Simulation summary

Q: What does PBEsol on HSE06 geometries give for a platinum atom occupying a zirconium lattice site in monoclinic ZrO$_{2}$ (charge +1, spin 1/2, about C1 symmetry, nucleus: Zr with 7 O at 2.04 to 2.34 Å, 2.34 Å from the atom with the most spin) (remark: not checked against measurements)?
A: The C$_{Q}$(⁹¹Zr) is -38.4 MHz.